With PBEsol on HSE06 geometries, we obtain for a complex of sulfur at a substitutional site and nitrogen at a substitutional site (S(C)–N(C)) in carbon (C) (Fd3̄m) (charge 0, spin 1/2, about Cs symmetry, nucleus: C with 4 C at 1.53 to 1.58 Å, 2.95 Å from the atom with the most spin, mean of 2 alike) (remark: this charge is never the stable one) a carbon-13 contact hyperfine coupling of 55.1 MHz, a b(¹³C) (where A∥ = a + 2b) of 0.80 MHz and a net spin within the atom's Voronoi cell of 0.013 electrons.
Calculations on the platinum interstitial (Ptᵢ) in 4H-carborundum (4H polytype, charge +1, spin 1/2, about C1 symmetry, nucleus: C with 4 Si at 1.85 to 1.91 Å, 2.68 Å from the atom with the most spin) with r²SCAN on HSE06 geometries (remark: in a test radical the isotropic part was over 25% off the all-electron value) yield a carbon-13 contact hyperfine coupling of 13.5 MHz and a b(¹³C) (where A∥ = a + 2b) of 2.20 MHz.